DFT results

| compound | space group | case | theory | result |
|---|---|---|---|---|
| SrCaH2B5O10Cl | P1 | Si substituting for B (site 5 of 5), 1 in 10 | vdW-DF-cx | total spin moment m_s of the cell 1 Bohr magnetons; max. atomic spin moment m_s 0.370 Bohr magnetons |
| La3CuGeS7 | P6_3 | substitutional Cd impurity at the Cu site (CdCu), 1 in 4 | r2SCAN meta-GGA | lattice parameter a 10.43 Å; cell length c 5.888 Å; mean dopant–neighbour distance over the 3 closest atoms 2.468 Å; lattice volume change on a per-atom basis 0.755 % |